{"compound": "reaction Ru(dmbd)(CO)3* → Ru(CO)3* + dmbd* on Ru(0001) precovered with 7.5 O per nm²", "system": "1.59 nm² cell, dmbd: 2,3-dimethylbutadiene", "method": "RPBE//rev-vdW-DF2", "remark": "a lower path may have been missed; only an estimate, as no saddle converged", "E_TS − E(gas-phase reactant) [eV]": 1.27}
{"compound": "reaction Rh(cod)(Cp)* → Rh(cyclo[CH2CH2CHCHCH2CHCHCH])(Cp)* + H* on Rh(111) precovered with 5.1 H per nm²", "system": "1.57 nm² cell, cod: 1,5-cyclooctadiene", "method": "rev-vdW-DF2", "remark": "this method missed its lab check on clean surfaces' barriers; any barrier to entering the layer is left out", "E_TS − E(gas-phase reactant) [eV]": -0.66}
{"compound": "dissociation of adsorbed SiHF3 into adsorbed SiF3 and H on Mo(321)", "method": "RPBE//rev-vdW-DF2", "remark": "the path may rise further; it probably has a faster way to split; only an estimate, as no saddle converged", "E_TS − E(gas-phase reactant) [eV]": 0.54}
{"compound": "the reaction SiF2I2* → SiF2I* + I* on Si-terminated C54-TiSi2(111)", "method": "RPBE//rev-vdW-DF2", "E_TS − E(gas-phase reactant) [eV]": 0.60}
{"compound": "reaction Ir(MeCp)(cod)* → Ir(cyclo[CCH2CH2CHCHCH2CH2CH])(MeCp)* + H* on Ir(111) precovered with 0.6 (MeCp) per nm²", "system": "1.61 nm² cell, cod: 1,5-cyclooctadiene", "method": "rev-vdW-DF2", "remark": "this method missed its lab check on clean surfaces' barriers; any barrier to entering the layer is left out", "E_TS − E(gas-phase reactant) [eV]": -0.62}